At the DFT (r2SCAN) level, Au on Al's site in luzonite Ga3AlAs4 (P-43m) (an ordered alloy) (remark: this charge state isn't settled) shows a Q_Bader(Au), q = 0 of -0.24 e. At the HSE06 ΔSCF on r²SCAN geometries level, an O atom (of a hydroxyl; neighbours Zn at 2.01 Å (which has 3 O), Ga at 2.03 Å (4 O), Zn at 2.07 Å (4 O); H at 1.015 Å; 1.01 Å from the defect) at interstitial H (charge -1; as a hydroxyl; nearest metals Zn at 2.4 Å, Zn at 2.5 Å, Ga at 2.6 Å, Zn at 2.7 Å and Ga at 2.9 Å) in amorphous gallium-zinc oxide (1:1 Ga:Zn) (remark: a learned potential made the glass; metals trap two of the electrons; without the cell's charged background, about 0.2 eV higher per unit of positive charge) shows an EB(O 1s) − ⟨EB(O 1s, defect-free film)⟩ of 0.51 eV.